At the PBE+D3(BJ) level, arsenic on the sulfur site (site 4 of 4) in ordered W0.5Mo0.5STe [Pm] (x_As = 12.5%) shows a lattice constant a of 6.197 Å, a lattice constant b of 3.263 Å, a lattice constant c of 12.82 Å, a mean distance from the doped site to its 3 nearest neighbours of 2.614 Å and a change in volume per atom of -0.062 %. According to PBE, TiMoC [P3m1] has a lattice constant a of 3.015 Å and a lattice constant c of 4.822 Å.